Simulation summary

Ga6PAs5 [P3m1] by HSE06@PBE -> calculated band gap 1.7 eV
titanium zirconium tantalum selenide (TiZrTaSe6), two-dimensional (2D) nanosheet by PBE -> calculated band gap 0.0 eV
aluminum niobate (AlNbO4) [P-4m2], at 10 GPa by PBE0@PBE -> calculated band gap 5.0 eV
MoHfGaAlO8 [Cm], +1.2% biaxial strain in the (010) plane by r2SCAN -> calculated band gap 2.0 eV
LaCl3 [P63/m], on the lattice of LaBr3 by PBEsol -> calculated band gap 4.3 eV [measured: LaCl3 (hexagonal, P63/m): band gap 7.0 eV (single crystal, Ce-doped)]
SnSi2O6 [C2], +1.6% biaxial strain in the (001) plane, other dimensions held by PBE0@PBE -> calculated band gap 6.0 eV
Zr3Ge3N8 [P-6] by HSE06@PBE -> calculated band gap 2.7 eV
Sn2Ge2Se3Te [P4/mmm] by HSE06 -> calculated band gap 0.0 eV